Compound, Space group, Case, Method, Remark, Result
Bi3Ge4InTe10, Pm, "neutral germanium on the tellurium site (site 10 of 10), 36-atom cell, from the pure elements", PET-OMAD-S (machine-learned potential), doubtful: it includes the strain energy of another functional's geometry, E_form 1.28 eV
HfTaS3Se, Pm, "sheet, 2 layers", optB88-vdW, -, DOS near E_F (about ±0.2 eV) 0.386 states/eV per atom
Ba2FeLaO6, Fm-3m, "neutral oxygen self-interstitial, 30-atom cell", vdW-DF-cx, not the ground state, calculated width of the largest electronic gap close to E_F 0.322 eV; calculated gap between the highest occupied and lowest unoccupied levels 0.322 eV
Pt2Ti, -, "thin film exposing the (010) face, about 8 Å thick", GGA-PBEsol, -, DOS near E_F (about ±0.2 eV) 1.114 states/eV per atom
AgCa2Y, P4mm, "neutral missing yttrium atom, 32-atom cell", GGA-PBEsol, -, DOS near E_F (about ±0.4 eV) 1.118 states/eV per atom
HgMg3O2S2, C2, -, GGA-PBEsol, -, direction-averaged hole mass m_h (harmonic mean) 3.489 m0; Hill shear modulus 22.51 GPa; Hill-averaged Young's modulus 61.65 GPa; highest zone-center phonon frequency of the computed cell 552.7 cm⁻¹; enthalpy of mixing ΔH_mix from the I-42d end members Hg2OS and Mg2OS -22.06 meV/atom; ν_H 0.369
AlC3Y3, Pmma, "oxygen atom occupying a carbon lattice site (next to 1 Al), 1 in 12", r²SCAN+rVV10, -, DOS near E_F (about ±0.4 eV) 0.292 states/eV per atom
B2CoFe2Pt, Fmm2, "neutral cobalt on the platinum site, 36-atom cell, from the pure elements", r²SCAN, -, E_form -0.41 eV
MgYZn, P31m, "Cd substituting for Mg, 1 in 9", r²SCAN, -, cell parameter a 7.566 Å; lattice parameter c 4.076 Å; ⟨d⟩ from the doped site to its 12 NNs 3.159 Å; ΔV_atom/V_atom -0.524 %
Pt2Se4Te2V, C2/m, "neutral vanadium on the tellurium site, 27-atom cell", HSE06+D3(BJ), -, DOS near E_F (about ±0.4 eV) 0.190 states/eV per atom; degree of spin polarisation around E_F 18.18 %; total magnetization of the cell 7.381 μ_B; highest spin magnetic moment among all atomic sites 2.044 μ_B
Hf2IrNi3Si4, P-4m2, "aluminum atom occupying a nickel lattice site (8-fold site), 1 in 12", r²SCAN, -, DOS near E_F (about ±0.4 eV) 0.327 states/eV per atom
BiYZr, P4/nmm, "(100) face, 6.5 Å film", r²SCAN, -, DOS near E_F (about ±0.2 eV) 0.932 states/eV per atom